DFT results

* a free-standing (100) film of 4 cation layers cut from polar orthorhombic (Pca21) HfO2, polar axis c, with 2 H2O taken up on each face per 25 Å² cell: PBEsol on r2SCAN+rVV10 geometries (remark: not checked against measurements) energy relative to the bulk monoclinic (P21/c) phase and free H2O at 0 K 17.0 meV per cation, energy of the crystal that it was cut from relative to the bulk monoclinic (P21/c) phase 60.0 meV per cation
* amorphous InGaZnO₄ generated with a cooling rate of 3 K/ps, O atom (neighbours Ga at 1.87 Å (which has 4 O), Zn at 2.09 Å (4 O), In at 2.15 Å (5 O), In at 2.27 Å (6 O); 2.25 Å from the defect) at an O vacancy (charge +2; the missing O was bonded to 2 In, 1 Ga and 1 Zn; nearest metals In at 2.0 Å, Zn at 2.1 Å, Ga at 2.3 Å, In at 2.8 Å and In at 2.8 Å): LAK ΔSCF on r2SCAN geometries (remark: not checked against measurements; a learned potential made the glass; includes a lasting rearrangement of the glass; without the cell's charged background, about 0.2 eV higher per unit of positive charge) core-level O 1s binding-energy shift (relative to its element's mean in the defect-free film) 0.05 eV
* clean Ru(0001), surface Ru atom (bonded to H and 9 Ru, and to Si of the adsorbate; 0.1 Å above the adsorbate-free surface's top heavy atom; one of 2 alike) beside reacted SiH2(NEt2)2 (split into C8H20N2Si (on Ru) and 2 × H (on Ru)), adsorption density 0.63 nm⁻²: r2SCAN+rVV10 (remark: other products may be lower) bond length Ru-H 1.81 Å, shortest bond length Ru-Ru 2.63 Å, longest bond length Ru-Ru 2.77 Å, bond length Ru-Si (to the adsorbate) 2.36 Å
* amorphous SiO2 with 4.1 OH per nm², C atom (in a molecule with no bond to the surface; bonded to 2 H and 2 C; C-C 1.48 to 1.52 Å) of intact adsorbed butanal, coverage 0.69 per nm²: r2SCAN ΔSCF on r2SCAN+rVV10 geometries (remark: not checked against measurements; one small patch, and a learned potential made the glass; the surface is metastable, as it has a lower form; at best metastable, as a reacted form is lower) core-level C 1s binding-energy shift (relative to C bonded to 2 H and 2 C in gaseous butanal, 1.50 and 1.52 Å from its heavy neighbours) -0.26 eV, initial-state part of the C 1s shift (relative to C bonded to 2 H and 2 C in gaseous butanal, 1.50 and 1.52 Å from its heavy neighbours) 0.52 eV, final-state (screening) part of the C 1s shift (relative to C bonded to 2 H and 2 C in gaseous butanal, 1.50 and 1.52 Å from its heavy neighbours) -0.78 eV
* atomic O coadsorbed with 3.6 preadsorbed Br atoms per nm² on Mo(110), supercell area of 1.12 nm²: rev-vdW-DF2 shortest bond from adsorbate O to surface Mo 2.02 Å